First-principles data

formula, system, theory, remark, result
gaseous Ir(iPr-amd)(C2H4), "name: (N,N'-diisopropylacetamidinato)(ethylene)iridium", B2GP-PLYP-D3(BJ)//ωB97X-D3(BJ), not checked against measurements; an electronic state is unsure, ionization energy without geometry relaxation 6.48 eV
gaseous CrO2(NMe2)2, name: bis(dimethylamido)dioxochromium, r²SCAN-D4//ωB97X-D3(BJ), not checked against measurements; the double hybrid and the other functionals disagree, ionization energy without geometry relaxation 7.70 eV; adiabatic ionisation energy 7.39 eV; electron affinity (vertical) 0.61 eV; AEA 1.59 eV; vertical photodetachment energy of the anion 2.04 eV
gaseous MnCp(CO)2(NH3), name: amminedicarbonyl(cyclopentadienyl)manganese, B2GP-PLYP-D3(BJ)//ωB97X-D3(BJ), not checked against measurements, ionization energy without geometry relaxation 7.15 eV
gaseous Co(acac)(C4H6), name: (acetylacetonato)(butadiene)cobalt, r²SCAN-D4//ωB97X-D3(BJ), not checked against measurements, ionization energy without geometry relaxation 7.19 eV
gaseous IrCp(OH2), name: aqua(cyclopentadienyl)iridium, CCSD(T)//ωB97X-D3(BJ), not checked against measurements; a ground state's spin is unsure, ionization energy without geometry relaxation 5.86 eV; adiabatic ionisation energy 5.67 eV; electron affinity (vertical) 0.33 eV; AEA to a weakly bound anionic complex of fragments 0.80 eV
gaseous SbH2(OSiMe3), name: dihydrido(trimethylsiloxo)antimony, B2GP-PLYP-D3(BJ)//ωB97X-D3(BJ), not checked against measurements, ionization energy without geometry relaxation 9.49 eV; IP_ad (cation is a complex of weakly interacting fragments) 8.19 eV; AEA 0.24 eV; vertical photodetachment energy of the anion 2.00 eV
gaseous Sc(NEtMe)2(OH), name: bis(ethylmethylamido)(hydroxo)scandium, r²SCAN-D4//ωB97X-D3(BJ), not checked against measurements, ionization energy without geometry relaxation 6.97 eV; adiabatic ionization energy (rearranged cation) 6.55 eV; AEA 0.39 eV; vertical photodetachment energy of the anion 0.65 eV
gaseous MnCp(CO)2(NCMe), name: (acetonitrile)dicarbonyl(cyclopentadienyl)manganese, B2GP-PLYP-D3(BJ)//ωB97X-D3(BJ), not checked against measurements, ionization energy without geometry relaxation 7.14 eV
gaseous Cu(nacnac)(CNMe), "name: (N,N'-dimethyl-2,4-pentanediiminato)(methyl isocyanide)copper", PBE0-D3(BJ)//ωB97X-D3(BJ), not checked against measurements, ionization energy without geometry relaxation 6.10 eV; adiabatic ionisation energy 6.02 eV
gaseous Hf(SiH3)(NMe2)3, name: tris(dimethylamido)(silyl)hafnium, B2GP-PLYP-D3(BJ)//ωB97X-D3(BJ), not checked against measurements, ionization energy without geometry relaxation 8.19 eV; adiabatic ionisation energy 7.40 eV
gaseous ZnMe2(NHMe2), name: (dimethylamine)dimethylzinc, CCSD(T)//ωB97X-D3(BJ), not checked against measurements, ionization energy without geometry relaxation 8.59 eV; adiabatic ionisation energy 7.57 eV
gaseous Ru(MeCp)H, name: hydrido(methylcyclopentadienyl)ruthenium, CCSD(T)//ωB97X-D3(BJ), not checked against measurements, ionization energy without geometry relaxation 7.38 eV; adiabatic ionisation energy 7.07 eV; electron affinity (vertical) 0.45 eV
gaseous TePhCl, name: chloro(phenyl)tellurium, PBE0-D3(BJ)//ωB97X-D3(BJ), not checked against measurements, ionization energy without geometry relaxation 8.07 eV; adiabatic ionisation energy 7.78 eV; electron affinity (vertical) 0.79 eV; AEA 1.72 eV; vertical photodetachment energy of the anion 2.70 eV